DFT results

Q: What does ωB97X-D3(BJ) give for the gas-phase silylation InCp + SiH4 → In(SiH3) + CpH?
A: The distance between the newly bonded In and Si atoms in the first product is 2.68 angstrom, the Mayer bond order (MBO) of the newly formed In–Si bond in the first product is 0.84, the Hirshfeld partial charge on the In atom of the first product is 0.24 e, the H-C distance (new bond, second product) is 1.11 angstrom and the H-C Mayer BO (bond formed, product 2) is 0.92.

Task: estimate the ωB97X-D3(BJ) result for gaseous In(SiH3)2 (name: bis(silyl)indium).
Answer: distance between the central In atom and a coordinating Si atom 2.570 angstrom and Si–In–Si angle 125 deg

Task: estimate the ωB97X-D3(BJ) result for the gas-phase silylation In(CH3)3 + Si2H6 → In(SiH3)(CH3)2 + SiH3CH3.
Answer: distance between the newly bonded In and Si atoms in the first product 2.55 angstrom, Mayer bond order (MBO) of the newly formed In–Si bond in the first product 0.92, Hirshfeld partial charge on the In atom of the first product 0.51 e, Si-C distance (new bond, second product) 1.87 angstrom, Si-C Mayer BO (bond formed, product 2) 1.10 and Si Hirshfeld charge (product 2) 0.31 e